Calculated properties

Compound	Symmetry	System	Functional	Remark	γ_surf [J/m²]
1T-Nb2CS2	-	(0001) surface plane	r2SCAN+rVV10	-	0.21
Hf2Ni3Cu4	C2/m, monoclinic	(010) surface plane, ISPIN = 1	r2SCAN	-	2.32
BaAu2Bi4	P4_2/mnm, tetragonal	(201) surface plane	r2SCAN+rVV10	-	0.55
Ag8Hg4FeGe3O16	C2	(11-1) surface	r2SCAN	-	0.50
Ti3NbIn2N2	P3m1, trigonal	(10-12) surface plane	LDA	-	2.06
Ag16Mg7CdGe8O32	I-4	(101) surface	r2SCAN	may be polar	0.92
BaSm2Se4	Pnma, orthorhombic	(101) surface plane	r2SCAN+rVV10	-	0.75
Ca2Al3Si	P6/mmm, hexagonal	(10-12) surface plane	r2SCAN	-	1.03
Zr5RuSb2	Pbcn	(110) surface	PBEsol	perhaps lowered by a distortion	1.36
Pr2InTe	Cmcm, orthorhombic	(010) surface plane	r2SCAN+rVV10	-	0.54
Sc3MoO6	R-3, rhombohedral	(21-31) surface plane	r2SCAN	-	1.42
Bi17In6GaO36	P1, triclinic	(1-20) surface plane	r2SCAN	perhaps lowered by a distortion	0.44
rutile TaO2	P42/mnm	(100) surface	r2SCAN	-	1.58
Ca2Pt7InAs3	I-4m2, tetragonal	(105) surface plane	r2SCAN	-	1.09
Hf3C2O	C2/m, monoclinic	(310) surface plane	r2SCAN+rVV10	-	2.10
Co3Al2Si	P4/mmm, tetragonal	(103) surface plane	r2SCAN	-	2.07
Ca3Cu8Sn4	P6_3mc, hexagonal	(11-22) surface plane	r2SCAN	-	1.04
double perovskite Ca2ScSbO6	-	(010) surface plane	r2SCAN	-	1.52
Cs3Bi2I6Cl3	P-3m1	(0001) surface	r2SCAN+rVV10	-	0.11
TbAl4	Imma, orthorhombic	(103) surface plane	r2SCAN	-	1.26
La16NiSi11	P-4	(101) surface, no spin	r2SCAN	-	1.01
LaSc4Au5	P4/mmm, tetragonal	(111) surface plane	r2SCAN+rVV10	-	1.36
hexagonal Laves phase HoOs2	-	(10-12) surface plane	r2SCAN	-	2.26
Ag8Cd4Ge3NbTe12Se4	Cm, monoclinic	(100) surface plane	r2SCAN+rVV10	-	0.42
TaNb2Mo2	Cmcm, orthorhombic	(010) surface plane	r2SCAN	-	2.61
SrMg16Al12	I-43m	(411) surface	r2SCAN	-	0.79
defect chalcopyrite CdIn2Te4	-	(110) surface plane	r2SCAN	-	0.38
Sc3PN	Pnma, orthorhombic	(301) surface plane	r2SCAN	-	1.40
Dy4Cu3Ga	Im-3m, cubic	(111) surface plane	r2SCAN	-	1.32
Zr2Ni3Si	P6_3/mmc, hexagonal	(10-12) surface plane, ISPIN = 1	r2SCAN	-	2.10
SrMg3Ga2	C2/m, monoclinic	(311) surface plane	r2SCAN	-	0.78
Ca3NCl3	I4_132, cubic	(110) surface plane	r2SCAN	-	0.36